Calculated properties

compound; symmetry; case; functional; result
trigonal Mg2ZnO3; No. 156; -; mBJ; orientationally averaged effective hole mass (harmonic average) 1.432 m0
orthorhombic SnTeO4; No. 62; -; GGA-PBE; orientationally averaged effective hole mass (harmonic average) 1.680 m0
orthorhombic LaTaN2O; No. 69; -; GGA-PBEsol; orientationally averaged effective hole mass (harmonic average) 0.296 m0
monoclinic Al5PAs2Sb2; No. 8; -; PBE+D3(BJ); orientationally averaged effective hole mass (harmonic average) 0.337 m0
rhombohedral Cd3Zn2S5; No. 160; -2% uniaxial strain along [11-20]; GGA-PBE; "orientationally averaged effective hole mass (harmonic average) 0.378 m0; E(ε) − E(0) 1.943 meV atom⁻¹; uniaxial stress (tension positive) -1.200 GPa"
CuAu-ordered Ga2AsP; -; -4.5% biaxial strain in the (001) plane; PBE+D3(BJ); "orientationally averaged effective hole mass (harmonic average) 0.149 m0; E(ε) − E(0) 39.09 meV atom⁻¹; mean in-plane stress σ_∥ (positive = tensile) -6.659 GPa"
Ge4S2SeTe; Pm; +1% biaxial strain in the (001) plane; rSCAN; orientationally averaged effective hole mass (harmonic average) 0.636 m0
SrHfS3; P3m1; -; WC; orientationally averaged effective hole mass (harmonic average) 0.638 m0
As4Se4BrClI2; -; 2D form, +1.5% uniaxial strain along a shortest lattice vector; TPSS; orientationally averaged effective hole mass (harmonic average) 1.084 m0
CsLuF4; R-3m; -; GGA-PBE; orientationally averaged effective hole mass (harmonic average) 3.351 m0
trigonal Mo4SSe7; No. 156; -; GLLB-SC; orientationally averaged effective hole mass (harmonic average) 1.117 m0
kyanite (Al2SiO5); -; -3% uniaxial strain along [001]; GGA-PBEsol; "orientationally averaged effective hole mass (harmonic average) 2.547 m0; E(ε) − E(0) 8.207 meV atom⁻¹; uniaxial stress (tension positive) -9.156 GPa"